Simulation summary

According to TASK, an O dangling bond (backed by one Ge) near the interface of GeO2 on Ge(110) (1.6 Å into the amorphous GeO2 from interface 1) (remark: one site in one model; shallow levels aren't counted; the defect moves or rebonds away from this site; a nearby site is lower; a lower state of another sort isn't counted; its rebonding leaves an atom further out short of a bond) has a stable charge with the Fermi level at the VBM of Ge of 0.00 e and a stable charge with the Fermi level at the CBM of Ge of -1 e. According to HISS, interstitial hydrogen near the SiO2/Ge(001) heterointerface (0.4 Å into the amorphous SiO2 from interface 2, bonded to 1 O at charge +1, bonded to 1 O at charge -1) (remark: one site in one model; shallow levels aren't counted; includes a wider rearrangement of the stack; its rebonding leaves an atom further out short of a bond; the H stays a proton, with its electrons on the stack's own atoms; its depth differs with its charge) has a stable charge with the Fermi level at the VBM of Ge of 1 e and a stable charge with the Fermi level at the CBM of Ge of -1 e. At the HISS level, interstitial H near the interface of pseudomorphic Ge on Si(001) (0.0 Å into the Si from interface 1, bonded to 1 Ge + 1 Si at charge +1, bonded to 1 Si at charge -1) (remark: one site in one model; shallow levels aren't counted) shows a stable charge with the Fermi level at the VBM of Ge of 1 e and a stable charge with the Fermi level at the CBM of Ge of -1 e. At the HISS level, a missing Ge atom close to the HfO2/Ge(001) heterointerface (3.2 Å into the Ge from interface 1, the upper (001) face of Ge against HfO2, at a site bonded to 4 Ge) (remark: one site in one model; shallow levels aren't counted; includes a wider rearrangement of the stack) shows a stable charge with the Fermi level at the VBM of Ge of 4 e and a stable charge with the Fermi level at the CBM of Ge of 1 e.